Calculated properties

[HSE06] AlAsInP(010) surface (No. 8), 8.2 Å thick layer: calculated E_g = 1.97 eV
[WC] Pt2RhTi3(110) surface (No. 123), 8.0 Å thick layer (remark: doubtful: it includes the strain energy of another functional's geometry): surface energy γ = 2.46 J m-2